Computed values

1. Mn2Fe4PdPtCo4 (space group C2/m, no. 12): r2SCAN average distance from Pt to its 14 nearest neighbors 2.749 Å, average distance from Pd to its 14 nearest neighbors 2.747 Å
2. Co4NiPtAl6 (space group C2/m): r2SCAN average distance from Pt to its 14 nearest neighbors 2.685 Å, average distance from Ni to its 14 nearest neighbors 2.674 Å